Computed values

EtCOOH adsorbed on Si(100)-(2×1), with one H on each dimer atom, coverage 0.85 per nm², reacted: 1 of its O on 1 Si, 1 of its C on 1 Si, inserted into a surface bond, and in the surface 1 Si-Si bond opened by RPBE-D3//r2SCAN+rVV10 (remark: not checked against measurements; other products may be lower) -> ΔE_ads, reactive, from the gas phase (exothermic < 0) -0.26 eV
butanal adsorbed on α-cristobalite SiO2(101) with 2.4 OSiMe3 and 2.4 OH per nm², coverage 0.61 per nm², reacted: C5H11O (with CH3 from the surface, on Si) by RPBE-D3//r2SCAN+rVV10 (remark: not checked against measurements; one of several forms of this termination; other products may be lower) -> ΔE_ads, reactive, from the gas phase (exothermic < 0) -1.59 eV